DFT results

compound & theory & BE [eV] \\
\hline
threefold F beside Sn in HfO2, 5 nm on 3.4 nm of SiO2 & hybrid DFT (HSE06) & 0.0297 \\